Calculated properties

The (112) surface plane of WP (tungsten phosphide) in P42mc was studied in r²SCAN, where its surface energy equals 1.89 J/m2.

Within r2SCAN+rVV10, the (10-10) surface of SbTe2 in P-3m1 is found to have a surface energy of 0.26 J/m2.

The (210) surface of Ir2Si in Fm-3m was studied in r²SCAN, where its surface energy equals 2.31 J/m2.

The (10-11) surface plane of In2Ge3SiS2 in P3m1 was studied in r2SCAN+rVV10 (remark: may be polar), where its surface energy equals 1.04 J/m2.